## alpha-quartz SiO2 (P3_221), pair made of a B dopant on a Si site and a Ge dopant on a Si site, charge +1, spin 1, about C1 symmetry, nucleus: O with 1 B at 1.45 Å and 1 Si at 1.68 Å, 2.36 Å from the atom with the most spin
PBEsol on HSE06 geometries results
remark: HSE06, which gave the structure, may spread the hole too far
isotropic ¹⁷O hyperfine coupling a: -8.90 MHz
axial ¹⁷O hyperfine coupling b (A∥ = a + 2b): -31.2 MHz
quadrupole coupling eQVzz/h of ¹⁷O: 6.90 MHz
net spin on the atom (in its Voronoi cell): 0.417 electrons

## baddeleyite-type HfO2, interstitial Mo, charge -1, spin 1/2, about C1 symmetry, nucleus: O with 4 Hf at 2.12 to 2.33 Å and 1 Mo at 2.36 Å, 2.36 Å from the atom with the most spin
PBEsol on HSE06 geometries results
isotropic ¹⁷O hyperfine coupling a: -9.70 MHz
axial ¹⁷O hyperfine coupling b (A∥ = a + 2b): 0.95 MHz
quadrupole coupling eQVzz/h of ¹⁷O: -1.48 MHz
net spin on the atom (in its Voronoi cell): 0.027 electrons

## alpha-Al2O3 (R-3c), C on O's site next to a vacancy of O, charge +1, spin 1/2, about C1 symmetry, nucleus: O with 4 Al at 1.81 to 2.06 Å, 2.55 Å from the atom with the most spin
HSE06 results
isotropic ¹⁷O hyperfine coupling a: -15.9 MHz
axial ¹⁷O hyperfine coupling b (A∥ = a + 2b): -4.28 MHz
quadrupole coupling eQVzz/h of ¹⁷O: 2.42 MHz
field-gradient asymmetry η: 0.60
net spin on the atom (in its Voronoi cell): 0.023 electrons
net s spin on the atom (in its PAW sphere): 0.002 electrons